| formula | space group | functional | result |
|---|---|---|---|
| Eu2H3Br | P-3m1 | r²SCAN | per-axis rms displacement of Eu atoms from equilibrium at 298 K 0.099 Å; per-axis rms displacement of H atoms from equilibrium at 298 K 0.169 Å; per-axis rms displacement of Br atoms from equilibrium at 298 K 0.113 Å |
| NbSr2N3 | C2/c | r²SCAN | per-axis rms displacement of Sr atoms from equilibrium at 298 K 0.092 Å; per-axis rms displacement of Nb atoms from equilibrium at 298 K 0.068 Å; per-axis rms displacement of N atoms from equilibrium at 298 K 0.102 Å |
| alpha-osmium tetraphosphide | - | r²SCAN | per-axis rms displacement of Os atoms from equilibrium at 298 K 0.048 Å; per-axis rms displacement of P atoms from equilibrium at 298 K 0.058 Å |
| AlCuTeS | Cc | r²SCAN | per-axis rms displacement of Cu atoms from equilibrium at 298 K 0.123 Å; per-axis rms displacement of Al atoms from equilibrium at 298 K 0.096 Å; per-axis rms displacement of Te atoms from equilibrium at 298 K 0.092 Å; per-axis rms displacement of S atoms from equilibrium at 298 K 0.093 Å |